DFT results

## EuAu2GeSi (space group I4mm)
HSE06 hybrid DFT results
calculated band gap: 0.00 eV

## WBaN3 (space group #1)
r2SCAN shifted to the HSE06 gap results
RI at 589 nm (33° from the c axis): 2.69
refractive index at 589 nm for light polarized at 27° to a: 3.12
RI at 589 nm (59° from the c axis): 3.37

## CdBiCsBr6 (space group #149)
HSE06 hybrid DFT results
calculated Eg^dir: 4.42 eV
calculated Eg (with SOC): 3.24 eV
calculated minimum vertical band gap in the presence of SOC: 3.26 eV

## MgIn2 (space group Cmcm)
r2SCAN meta-GGA results
volume: 24.4 Å³ per atom

## TaRhSr2O6 (space group #225)
r2SCAN meta-GGA results
ΔHf: -2.74 eV/atom

## AgLiO (space group #139)
r2SCAN meta-GGA results
electron band mass: 0.70 m₀

## C11H14N2O5 (space group #2)
r2SCAN+rVV10 results
average volume of carbon atoms by Bader partitioning: 8.3 Å3
average volume of hydrogen atoms by Bader partitioning: 5.8 Å3
average volume of oxygen atoms by Bader partitioning: 15.4 Å3
average volume of nitrogen atoms by Bader partitioning: 9.2 Å3

## Sc2Pt4AlGe (space group Amm2)
r2SCAN meta-GGA results
interband part of Im ε(ω) at a photon energy of 0.5 eV: 27
interband part of Im ε(ω) at a photon energy of 0.75 eV: 18
interband part of Im ε(ω) at a photon energy of 1 eV: 14
interband part of Im ε(ω) at a photon energy of 1.25 eV: 17
interband part of Im ε(ω) at a photon energy of 1.5 eV: 21
interband part of Im ε(ω) at a photon energy of 2 eV: 21